Simulation summary

| Formula | Case | Theory | Mean nearest-neighbour distance [Å] | z_max − z_min of the slab's atomic positions [Å] | Shortest interatomic distance [Å] |
|---|---|---|---|---|---|
| B2 RuV (110) | film thickness 12.6 Å | r2SCAN | 2.523 | 10.73 | 2.414 |